Computed values

Within PET-MAD-S 1.6 (machine-learned potential), FrYO2 (P63/mmc) is found to have a K0 of 92 GPa.

Cr5Ir (P4/mmm) was studied in GGA-PBEsol, where its K0 equals 277 GPa.